Computed values

## cubic GaP, interstitial He (He(i)), in the lowest-energy configuration along its migration path
r2SCAN meta-GGA results
remark: not checked against measurements
one third of the trace of the isotropic elastic dipole tensor, Tr(P)/3, in the 0 charge state (positive if the defect expands the lattice): 2.4 eV